Computed values

r²SCAN with HSE06 band edges predicts that O on F's site in orthorhombic YF3 (Pnma) (site 4c at 0.48 0.25 0.91) has a trap level E$_t$ − E$_v$ (+/0) of 1.96 eV, a donor ionization energy (+/0) of 8.30 eV, an acceptor ionization energy (0/-) of 4.18 eV and a trap depth E$_c$ − E$_t$ (0/-) of 6.07 eV.